Calculated properties

crystal; space group; method; formation energy from the elements [eV per atom]
Fr2KScCl6; Fm-3m; DFT-r2SCAN; -2.39